{"compound": "Nb-Ni-Ga compound NbNi₆Ga", "space_group": "P-6m2, #187", "method": "DFT-LDA", "mean atomic volume [Å³/atom]": 11.2}